DFT results

[PET-OMat-S (machine-learned potential)] NiFe (space group Pmm2, no. 25): formation energy = -0.02 eV per atom
[BLYP] Mg2ZnO3 (space group P6_3mc, no. 186) (remark: doubtful: it includes the strain energy of another functional's geometry): formation energy = -2.45 eV per atom
[PBE+U] CsCuCoF6 (space group Imma, no. 74): formation energy = -2.33 eV per atom
[SevenNet-l3i5 (machine-learned potential)] CaNi5 (space group P6/mmm, no. 191): formation energy = -0.13 eV per atom
[PET-OMat-S (machine-learned potential)] ScBN2 (space group P3m1, no. 156): formation energy = -0.72 eV per atom
[PET-OMat-S (machine-learned potential)] SrAu2As2 (space group P4/nmm, no. 129): formation energy = -0.52 eV per atom
[PET-OMat-S (machine-learned potential)] Ni4Al3Sn (space group Im-3m, no. 229): formation energy = -0.45 eV per atom
[DFT-PBE] Nd2NiP2 (space group Cmc21): formation energy = -1.20 eV per atom
[MACE-MPA-0 (machine-learned potential)] CaNbO2S (space group P4/mmm, no. 123): formation energy = -2.26 eV per atom
[PET-OMAD-S (machine-learned potential)] Sc2Ga3Al3N8 (space group Pm): formation energy = -1.18 eV per atom
[DFT-PBE] HfSnO4 (space group I4_1md, no. 109): formation energy = -2.53 eV per atom
[DFT-r2SCAN] Pb3SnTi2O9 (space group P4/mmm, no. 123): formation energy = -2.19 eV per atom